Calculated properties

compound  space group  case  method  calculated Eg (direct) [eV]  E_strain [meV atom⁻¹]  σ_uniaxial (tensile > 0) [GPa]
Mg2C3  No. 12  +2.4% [001] uniaxial strain  HSE06 hybrid DFT  2.802  1.475  1.848